Simulation summary

r²SCAN0 run on InTiMo2O6 in Amm2, orthorhombic finished: volume = 14.3 Å³/atom
r²SCAN+rVV10 run on Rb3SbTe4 (010) surface in Pnma, orthorhombic finished: ionization energy = 4.20 eV
r²SCAN+rVV10 run on KSr5Cr8P8 in Amm2, orthorhombic finished: shear modulus = 22 GPa, Young's modulus = 53 GPa
r2SCAN run on Gd3Lu4ScH8O8 in P-4 finished: energy of formation = -2.42 eV/atom